orthorhombic TiSi (No. 62), interstitial Si, interstitial void site, not a split interstitial, lowest-energy configuration found | r2SCAN + dilute-defect thermodynamics (remark: not checked against measurements; uses lower magnetic states in which it wasn't relaxed) | apparent activation energy of defect formation at 300 °C in the perfectly stoichiometric compound 4.38 eV | E_f^eff (300 °C, 0.2 at.% excess Si) 2.53 eV | E_f^eff (300 °C, 0.2 at.% excess Ti) 6.06 eV
monoclinic AuAl (No. 11), Al-on-Au antisite, mult. 2, site sym. m, lowest such form obtained, beta = 92° | RPBE + dilute-defect thermodynamics (remark: not checked against measurements) | apparent activation energy of defect formation at 300 °C in the perfectly stoichiometric compound 0.68 eV | E_f^eff (300 °C, 0.2 at.% excess Al) -0.01 eV | E_f^eff (300 °C, 0.2 at.% excess Au) 1.80 eV
orthorhombic HfSi2 (No. 63), Hf-on-Si antisite, mult. 4, site sym. m2m, lowest such form obtained | r2SCAN + dilute-defect thermodynamics (remark: not checked against measurements) | apparent activation energy of defect formation at 300 °C in the perfectly stoichiometric compound 3.42 eV | E_f^eff (300 °C, 0.2 at.% excess Hf) 1.53 eV | E_f^eff (300 °C, 0.2 at.% excess Si) 4.36 eV
tetragonal Al3Zr (No. 139), Zr-on-Al antisite, DO23 phase, 4-fold site with -4m2 symmetry | PBEsol + dilute-defect thermodynamics (remark: not checked against measurements) | apparent activation energy of defect formation at 300 °C in the perfectly stoichiometric compound 1.92 eV | E_f^eff (300 °C, 0.2 at.% excess Al) 3.80 eV | E_f^eff (300 °C, 0.2 at.% excess Zr) 0.33 eV
NiAl (Pm-3m), Al on Ni's site paired with interstitial Ni, lowest such form found | RPBE + dilute-defect thermodynamics (remark: not checked against measurements) | apparent activation energy of defect formation at 300 °C in the perfectly stoichiometric compound 5.00 eV | E_f^eff (300 °C, 0.2 at.% excess Al) 4.39 eV | E_f^eff (300 °C, 0.2 at.% excess Ni) 5.31 eV
tetragonal W5Si3 (No. 140), W vacancy defect, site of multiplicity 16 and site symmetry m.. | PBEsol + dilute-defect thermodynamics (remark: the same calculation in r2SCAN missed its lab check on diffusion in compounds) | apparent activation energy of defect formation at 300 °C in the perfectly stoichiometric compound 1.42 eV | E_f^eff (300 °C, 0.2 at.% excess Si) 0.85 eV | E_f^eff (300 °C, 0.2 at.% excess W) 1.64 eV
Al3Lu (Pm-3m), interstitial Lu, in an open site, not as a dumbbell, lowest such form found | PBEsol + dilute-defect thermodynamics (remark: not checked against measurements) | apparent activation energy of defect formation at 300 °C in the perfectly stoichiometric compound 3.81 eV | E_f^eff (300 °C, 0.2 at.% excess Al) 5.00 eV | E_f^eff (300 °C, 0.2 at.% excess Lu) 2.25 eV
Al5W (P6322), Al on W's site | RPBE + dilute-defect thermodynamics (remark: not checked against measurements) | apparent activation energy of defect formation at 300 °C in the perfectly stoichiometric compound 1.29 eV | E_f^eff (300 °C, 0.2 at.% excess Al) 0.00 eV | E_f^eff (300 °C, 0.2 at.% excess W) 2.95 eV
cubic OsSi (No. 221), Si vacancy defect | RPBE + dilute-defect thermodynamics (remark: the same calculation in r2SCAN missed its lab check on diffusion in compounds; uses lower magnetic states in which it wasn't relaxed) | apparent activation energy of defect formation at 300 °C in the perfectly stoichiometric compound 0.97 eV | E_f^eff (300 °C, 0.2 at.% excess Os) 0.00 eV | E_f^eff (300 °C, 0.2 at.% excess Si) 1.93 eV
hexagonal Ti5Si3 (No. 193), Si-on-Ti antisite, Wyckoff multiplicity 6, site symmetry m2m | RPBE + dilute-defect thermodynamics (remark: not checked against measurements) | apparent activation energy of defect formation at 300 °C in the perfectly stoichiometric compound 4.04 eV | E_f^eff (300 °C, 0.2 at.% excess Si) 1.69 eV | E_f^eff (300 °C, 0.2 at.% excess Ti) 5.50 eV
Ni5Al3 (Cmmm), Ni on Al's site, site of multiplicity 2 and symmetry mmm, with the a axis shorter than b | PBEsol + dilute-defect thermodynamics (remark: not checked against measurements) | apparent activation energy of defect formation at 300 °C in the perfectly stoichiometric compound 0.44 eV | E_f^eff (300 °C, 0.2 at.% excess Al) 0.88 eV | E_f^eff (300 °C, 0.2 at.% excess Ni) 0.00 eV
Pd2Al3 (P-3m1), Al on Pd's site | RPBE + dilute-defect thermodynamics (remark: not checked against measurements) | apparent activation energy of defect formation at 300 °C in the perfectly stoichiometric compound 0.48 eV | E_f^eff (300 °C, 0.2 at.% excess Al) -0.02 eV | E_f^eff (300 °C, 0.2 at.% excess Pd) 1.31 eV
cubic Al2Y (No. 227), interstitial Y, interstitial void site, not a split interstitial, lowest-energy configuration found | RPBE + dilute-defect thermodynamics (remark: not checked against measurements) | apparent activation energy of defect formation at 300 °C in the perfectly stoichiometric compound 6.01 eV | E_f^eff (300 °C, 0.2 at.% excess Al) 7.08 eV | E_f^eff (300 °C, 0.2 at.% excess Y) 4.85 eV
orthorhombic Cu3Al (No. 59), Cu vacancy defect, mult. 4, site sym. m.., cell with a < b | r2SCAN + dilute-defect thermodynamics (remark: this method missed its lab check on diffusion in compounds) | apparent activation energy of defect formation at 300 °C in the perfectly stoichiometric compound 1.05 eV | E_f^eff (300 °C, 0.2 at.% excess Al) 0.96 eV | E_f^eff (300 °C, 0.2 at.% excess Cu) 1.14 eV
cubic Al3Li (No. 221), interstitial Al, interstitial void site, not a split interstitial, lowest-energy configuration found | r2SCAN + dilute-defect thermodynamics (remark: not checked against measurements) | apparent activation energy of defect formation at 300 °C in the perfectly stoichiometric compound 2.47 eV | E_f^eff (300 °C, 0.2 at.% excess Al) 2.44 eV | E_f^eff (300 °C, 0.2 at.% excess Li) 2.49 eV
ScAl (Pm-3m), Sc on Al's site paired with interstitial Al, lowest such form found | r2SCAN + dilute-defect thermodynamics (remark: not checked against measurements) | apparent activation energy of defect formation at 300 °C in the perfectly stoichiometric compound 3.85 eV | E_f^eff (300 °C, 0.2 at.% excess Al) 4.42 eV | E_f^eff (300 °C, 0.2 at.% excess Sc) 3.44 eV
cubic Mo3Al (No. 223), Al vacancy defect | RPBE + dilute-defect thermodynamics (remark: the same calculation in r2SCAN missed its lab check on diffusion in compounds) | apparent activation energy of defect formation at 300 °C in the perfectly stoichiometric compound 2.91 eV | E_f^eff (300 °C, 0.2 at.% excess Al) 3.84 eV | E_f^eff (300 °C, 0.2 at.% excess Mo) 1.98 eV
cubic Al2Lu (No. 227), Al vacancy defect | RPBE + dilute-defect thermodynamics (remark: the same calculation in r2SCAN missed its lab check on diffusion in compounds) | apparent activation energy of defect formation at 300 °C in the perfectly stoichiometric compound 1.46 eV | E_f^eff (300 °C, 0.2 at.% excess Al) 1.94 eV | E_f^eff (300 °C, 0.2 at.% excess Lu) 0.97 eV
tetragonal Al3Nb (No. 139), Al vacancy defect, Wyckoff site of multiplicity 2 (4/mmm) in the D022-ordered structure | RPBE + dilute-defect thermodynamics (remark: the same calculation in r2SCAN missed its lab check on diffusion in compounds) | apparent activation energy of defect formation at 300 °C in the perfectly stoichiometric compound 1.75 eV | E_f^eff (300 °C, 0.2 at.% excess Al) 2.29 eV | E_f^eff (300 °C, 0.2 at.% excess Nb) 1.34 eV
orthorhombic Al3Ni (No. 62), Ni-on-Al antisite, 8-fold site with point symmetry 1 | PBEsol + dilute-defect thermodynamics (remark: not checked against measurements) | apparent activation energy of defect formation at 300 °C in the perfectly stoichiometric compound 1.05 eV | E_f^eff (300 °C, 0.2 at.% excess Al) 2.46 eV | E_f^eff (300 °C, 0.2 at.% excess Ni) 0.00 eV
cubic Al3Sc (No. 221), Al vacancy defect | r2SCAN + dilute-defect thermodynamics (remark: this method missed its lab check on diffusion in compounds) | apparent activation energy of defect formation at 300 °C in the perfectly stoichiometric compound 1.27 eV | E_f^eff (300 °C, 0.2 at.% excess Al) 1.69 eV | E_f^eff (300 °C, 0.2 at.% excess Sc) 0.83 eV
NiSi (Pnma), Si vacancy | PBEsol + dilute-defect thermodynamics (remark: the same calculation in r2SCAN missed its lab check on diffusion in compounds) | apparent activation energy of defect formation at 300 °C in the perfectly stoichiometric compound 1.57 eV | E_f^eff (300 °C, 0.2 at.% excess Ni) 0.71 eV | E_f^eff (300 °C, 0.2 at.% excess Si) 2.79 eV
monoclinic CuAl (No. 12), Al_Cu–Cu_i defect pair, minimum-energy arrangement from the configurations searched, β (deg) = 125 | RPBE + dilute-defect thermodynamics (remark: not checked against measurements) | apparent activation energy of defect formation at 300 °C in the perfectly stoichiometric compound 0.82 eV | E_f^eff (300 °C, 0.2 at.% excess Al) 0.57 eV | E_f^eff (300 °C, 0.2 at.% excess Cu) 1.00 eV
cubic Al2Sc (No. 227), Sc_Al–Al_i defect pair, lowest-energy configuration found | PBEsol + dilute-defect thermodynamics (remark: not checked against measurements) | apparent activation energy of defect formation at 300 °C in the perfectly stoichiometric compound 4.32 eV | E_f^eff (300 °C, 0.2 at.% excess Al) 5.27 eV | E_f^eff (300 °C, 0.2 at.% excess Sc) 3.37 eV